First-principles data

| Formula | Case | Method | Remark | Ir 4f7/2 binding energy (referenced to the Fermi level, calibrated to one measured line) [eV] | ΔBE(Ir 4f7/2) vs. the substrate peak [eV] | Initial-state part of BE(Ir 4f7/2) − BE(substrate Ir 4f7/2) [eV] | Final-state relaxation term in BE(Ir 4f7/2) − BE(substrate Ir 4f7/2) [eV] |
|---|---|---|---|---|---|---|---|
| Ir(111), with a quarter layer of O in fcc hollows (2×2) | surface Ir atom (bonded to O and 9 Ir, and to Hf of the adsorbate; 1.3 Å below the adsorbate-free surface's top heavy atom) beside reacted HfI4 (split into HfI3 (on Ir and O) and I (on Ir)), coverage 0.98 per nm² | r2SCAN ΔSCF on r2SCAN+rVV10 geometries | its lab check passed, but had no case like this; other products may be lower | 60.67 | -0.14 | -0.26 | 0.12 |